DFT results

Compound  System  Theory  Remark  Lower limit of log10 of the uptake rate on Cu(111) over that on HfO2 (150 °C)  Lower limit of log10 of the uptake rate on Cu(111) over that on HfO2 (250 °C)  Lower limit of log10 of the uptake rate on Cu(111) over that on HfO2 (350 °C)  Upper limit of log10 of the uptake rate on Cu(111) over that on HfO2 (150 °C)  Upper limit of log10 of the uptake rate on Cu(111) over that on HfO2 (250 °C)  Upper limit of log10 of the uptake rate on Cu(111) over that on HfO2 (350 °C)
bare Cu(111) surface relative to amorphous HfO2 with 6.7 OH nm⁻²  initial uptake of dichlorobis(cyclopentadienyl)hafnium after the inhibitor bis(dimethylamino)dimethylsilane (100 Pa; a full layer wherever it stays), 10 Pa precursor partial pressure  transition-state theory on optB88-vdW//r²SCAN+rVV10 (no better than guessing on published processes)  r2SCAN+rVV10 missed its lab check on sticking probabilities; first steps on ideal surfaces, not a film's selectivity; one patch of a glass that a learned potential made; the limits are for a further step that takes 1 s or no time; this approach missed its lab check on selectivity; uptake on Cu(111) may be too high; uptake on HfO2 is rough  5.6  1.8  1.0  12.9  9.9  8.0